First-principles data

methylated amorphous SiO2 with 2.8 × 10¹⁴ Si-CH3/cm² and 1.4 × 10¹⁴ OH/cm² (SiOCH model), reaction O-H* + RuCpEt(CO)2 → O-Ru(C5H5)(CO)2* + C2H6 (RuCpEt(CO)2 = dicarbonyl(cyclopentadienyl)(ethyl)ruthenium), 1.45 nm² periodic slab model by ωB97M-V//r2SCAN+rVV10 (remark: not checked against measurements; one patch of a glass that a learned potential made; the slab may have a lower form) → energy of the adsorbed products relative to the separated reactants -0.99 eV, reaction energy including product desorption, relative to the separated reactants -0.64 eV, energy required to desorb the gaseous product 0.35 eV
hydrogenated amorphous silicon-carbon alloy (a-SiC:H) with 42 at.% H (model composition Si40C44H60), reaction Si-Si + H2 → Si-H + H-Si of one molecule with one Si-Si bond, at one 2.4 Å bond selected for low transition-state energy, attacked Si coordinated by 3 C and 1 Si, leaving Si by 3 C and 1 Si, its other bonds at 96°, 101° and 118° to the breaking bond by PBE0-D3(BJ) on r2SCAN+rVV10 geometries (remark: the same calculation in r2SCAN+rVV10 missed its lab check on reaction energies; the glass is a bond-switching model) → net reaction energy E_rxn (reference: molecule in vacuum and empty glass matrix, negative values favorable) 0.15 eV